DFT results

Si3N4 on the polar faces of Al0.25Ga0.75N, Al atom (bonded to 3 N at 1.89 to 1.95 Å; 1.8 Å from the defect's centre; 5.8 Å into the Al0.25Ga0.75N from the interface at the metal face (0001) of Al0.25Ga0.75N) at an N vacancy (charge 0; spin moment 1 μB; 5.8 Å into the Al0.25Ga0.75N from the interface at the N face (000-1) of Al0.25Ga0.75N) in a stack by PBEsol ΔSCF on HSE06 geometries (remark: atoms' shifts narrowly missed their lab check; one small model of the interface; the frozen core made Al's shifts 12% off in test molecules) → initial-state component of the Al 2p binding-energy shift, referenced to the average peak position inside the pristine Al0.25Ga0.75N 0.48 eV, final-state contribution to the Al 2p binding-energy shift relative to the mean line inside defect-free Al0.25Ga0.75N -0.48 eV